Calculated properties

chromium nitride (CrN) (space group I4/mmm, No. 139), -2.4% biaxial strain in the (001) plane by PBEsol -> density of states within about 0.4 eV of the Fermi energy 0.671 states/eV per atom, largest single-site spin moment (m_max) 1.932 μ_B [experiment: unstrained CrN (phase not stated): ordered moment 2.36 μB (for Cr, 4.2 K, low-temperature distorted phase, neutron diffraction)]
CoIrPdRuSi₈ (space group Pmm2, No. 25) by RPBE -> density of states within about 0.4 eV of the Fermi energy 0.317 states/eV per atom